First-principles data

formula & space group & system & theory & remark & result \\
\hline
Mg$_4$ZnCdSe$_6$ & C2/m & - & LDA & - & computed minimum vertical band gap 0.711 eV \\
PbAg$_{2}$BeS$_{4}$ & I$\bar{4}$ & - & TASK & - & average electron effective mass 0.37 m0 \\
MoPt$_3$ & Pmmn & (100) plane strained biaxially by +1.6% & LDA & - & computed band-gap energy 0.00 eV \\
Sc2S2Se & Immm & - & PBEsol & - & enthalpy of formation -1.89 eV atom⁻¹ \\
Y$_6$P$_3$TeS$_2$ & C2/m & +2.25% [100]/[010] shear strain & optB86b-vdW & - & computed band-gap energy 0.00 eV \\
Au$_4$Se$_4$Br$_3$F & P1 & - & r2SCAN & without LO-TO splitting & highest optical phonon frequency at Γ 518 1/cm \\
Cu$_2$GaAlO$_4$ & Pnnm & - & PBEsol & without LO-TO splitting & highest optical phonon frequency at Γ 771 1/cm \\
TiZn2Ge & P4/mmm & on the lattice of HfZn2Ge & r2SCAN & - & ρλ figure of merit for basal-plane transport 13.72 10⁻¹⁶ Ω m²; ρ$_{0λ}$ along c 16.27 10⁻¹⁶ Ω m² \\
Ga$_2$TeS & P6$_3$mc & under an applied pressure of 3 GPa & HSE06+D3 & - & ΔV/V$_0$ -9.562 % \\
LuIn$_3$O$_4$F$_4$ & P1 & - & LDA & doubtful: it includes the strain energy of another functional's geometry & enthalpy of formation -2.74 eV atom⁻¹ \\
BaMgS$_2$O$_8$ & R$\bar{3}$ & - & r2SCAN & - & volume 12.7 Å^3/atom \\
GaAl$_2$N$_3$ & Imm2 & under an applied pressure of 3 GPa & PBEsol & without LO-TO splitting & highest optical phonon frequency at Γ 730 1/cm \\